Simulation summary

According to optB88-vdW, a (10-10)-oriented surface of hexagonal PdSn intermetallic [P63/mmc, hexagonal] (10.6-Å-thick slab) has a DOS within ~0.2 eV of E_F of 0.493 states/eV per atom.

According to LDA, a bromine-on-phosphorus substitution in triclinic Y6SbP2Se3 [P-1, triclinic] (1/6 substitution) has a DOS within ~0.4 eV of E_F of 0.377 states/eV per atom.

According to r²SCAN, a neutral gallium-on-aluminum antisite in orthorhombic InGa2Al2N5 (indium gallium aluminum nitride) [Imm2, orthorhombic] (30-atom cell, chemical potentials of the pure elements) has an energy of formation of 1.96 eV.

At the r2SCAN+rVV10 level, a neutral missing silver atom in tetragonal LaNiAgSi2 (lanthanum nickel silver silicide) [P4/nmm, tetragonal] (supercell of 30 atoms) shows a DOS within ~0.4 eV of E_F of 0.395 states/eV per atom.

At the r²SCAN level, rhombohedral Rb2MoWBr12 (rubidium molybdenum tungsten bromide) [R-3m, rhombohedral] (remark: doubtful: the cells may be in different spin or electronic states, so their differences needn't come from the stated change) shows a ΔE_mix vs. R-3m RbWBr6 and R-3m RbMoBr6 of -20.10 meV/atom.

According to PBEsol, a neutral missing silicon atom (next to 8 Mo, 1 Ta and 1 V) in monoclinic TaVMo8Si6 (tantalum vanadium molybdenum silicide) [C2, monoclinic] (supercell of 32 atoms) has a DOS within ~0.4 eV of E_F of 0.652 states/eV per atom.

At the PBEsol level, the neutral nitrogen interstitial in trigonal PdBiSe (palladium bismuth selenide) [P3m1, trigonal] (supercell of 27 atoms) shows a DOS within ~0.4 eV of E_F of 0.447 states/eV per atom.

At the r²SCAN level, Ta2Nb [P-3m1] shows a R at 589 nm of 47.12 %, a k (589 nm) of 2.550, an optical constant n at 193 nm of 1.151 and a k (193 nm) of 3.076.